DFT results

cubic Lu3AlO6 in Ia-3; MPB, on r²SCAN with the gap of HSE06; shortest wavelength with anomalous dispersion in a waveguide: 581 nm
monoclinic RbTlZnSiTe4 in C2/c, (11-1) face; r2SCAN meta-GGA; E_surf: 0.14 J/m^2
trigonal RbK4Ba in P-3m1; r2SCAN meta-GGA; ħω_p (minimum over directions): 3.17 eV; ħω_p (largest principal component): 3.32 eV; plasma frequency for light polarized along a: 3.32 eV; ħω_p,b: 3.32 eV; c-axis plasma frequency: 3.17 eV; r.m.s. velocity on the Fermi surface: 5.69 10⁵ m/s
monoclinic Y2AlTeSeBr5 in C2; r2SCAN meta-GGA; volume: 35.1 Å³ per atom
tetragonal TlInGaPb3 in P4/nmm; r2SCAN meta-GGA; heat of formation: 0.03 eV per atom
tetragonal Al2GeAs in P-4m2; r2SCAN meta-GGA; degree of current spin polarization (negative when minority-spin dominated): 0.00 %; ħω_p (minimum over directions): 1.50 eV; ħω_p (largest principal component): 5.09 eV; product of bulk resistivity and electron mean free path: 24.2 10⁻¹⁶ Ω m²; resistivity–mean free path product along the most favorable axis: 17.0 10⁻¹⁶ Ω m²; product of bulk resistivity and mean free path along the least favourable axis: 149.6 10⁻¹⁶ Ω m²
monoclinic NiTi3O7 in P21/m, treated as non-magnetic; HSE06 hybrid DFT; heat of formation: -2.74 eV per atom
PdPtSe2 in P42/m; r2SCAN meta-GGA; compression modulus: 118 GPa
triclinic Li5Ta3O10 in P-1; r2SCAN meta-GGA; net magnetization: 0.00 μB per atom
Pb4S7 in C2; optB86b-vdW; density: 6.17 g/cc; decomposition energy ΔEd (compound minus competing phases): 31 meV atom⁻¹
rhombohedral NaScTi2O6 in R-3; PBE0; calculated Eg (direct): 6.16 eV; density: 3.24 g/cc; decomposition energy ΔEd (compound minus competing phases): 44 meV atom⁻¹
orthorhombic KPbBi in Pnma; r²SCAN+rVV10; heat of formation: -0.30 eV per atom
V2MoC3 in P-6m2; r2SCAN meta-GGA; density: 6.82 g/cc; decomposition energy ΔEd (compound minus competing phases): 137 meV atom⁻¹; E_coh: 6.62 eV per atom; DOS at the Fermi level: 0.50 per eV per atom
monoclinic MnGeO4 in P21/c; r2SCAN meta-GGA; net magnetization: 0.00 μB per atom
Ti2NbO6 in I41/amd; r2SCAN meta-GGA; compression modulus: 176 GPa
CoAuO2 in Pna21; r²SCAN+U; modulus of rigidity (G): 18 GPa; E-modulus: 51 GPa
monoclinic K2LiVO4 in P21/c, temperature: 300; r2SCAN meta-GGA; lattice contribution to the c-axis thermal conductivity at room temperature from Boltzmann transport theory at the r2SCAN level: 0.62 W/m-K
orthorhombic Na5SrNbP4 in Cmc21, temperature: 900, bands: hse06, carriers: holes, doping: 19; AMSET without the carriers' screening of phonons (r²SCAN's bands fitted to HSE06's, with spin-orbit coupling); thermoelectric power from AMSET for 10¹⁹ holes/cm³ at 900 K: 613 μV/K; AMSET-calculated p-type power factor maximized over carrier concentration at 900 K: 1.9 μW/(cm K²); p-type PF_max (AMSET, best axis, 900 K): 3.6 μW/(cm K²); AMSET peak σS² along the most favorable axis divided by σS² along the least favorable axis at equal p-type doping and 900 K: 6.5; peak p-type ZT at 900 K with an assumed lattice thermal conductivity: 0.16
tetragonal AgGa5S8 in P-42m; phonons at Γ and the response to a field (r²SCAN); static permittivity entered in the AMSET transport calculation: 8.8; effective polar phonon energy: 34 meV
hexagonal InAlS3 in P61, (11-20) face; r2SCAN meta-GGA; VBM depth below vacuum: 6.45 eV
monoclinic Al2GeO5 in C2/c, temperature: 300; HSE06 hybrid DFT; largest eigenvalue of the κl tensor at room temperature (HSE06 + BTE): 17.41 W/m-K; direction-averaged LTC in the isotopically pure limit at room temperature (phonon BTE at the HSE06 level): 16.00 W/m-K; 4-phonon scattering normalised by total scattering for heat-transporting modes at room temperature (phonon Boltzmann equation, HSE06 hybrid DFT): 2.7 %; Λ at κ_cum/κL = 0.5 (HSE06 phonon BTE, 300 K): 51.1 nm; lattice thermal conductivity along the a axis at room temperature from the Boltzmann transport equation with HSE06: 15.43 W/m-K; lattice thermal conductivity along the b axis at room temperature from the Boltzmann transport equation with HSE06: 15.01 W/m-K
Sc4C3 in I-43d; strained cells' levels (r²SCAN, without spin-orbit coupling); deformation potential E_def of the valence band: 0.4 eV
monoclinic HfZrTa2O9 in C2/m; Boltzmann equation in the hybrid HSE06; proportion of lattice thermal conductivity due to interband phonon tunnelling at room temperature (Boltzmann transport, HSE06): 17.14 %; lattice thermal conductivity anisotropy κ_max/κ_min at room temperature (HSE06): 2.6; smallest eigenvalue of the HSE06 κl tensor at room temperature: 2.55 W/m-K; mean phonon Γ/ω (HSE06, 300 K): 2.9 %; HSE06-BTE ⟨κl⟩ at room temperature: 4.25 W/m-K
tetragonal ZnAl2GeN4 in I-42m; r2SCAN meta-GGA; net magnetization: 0.00 μB per atom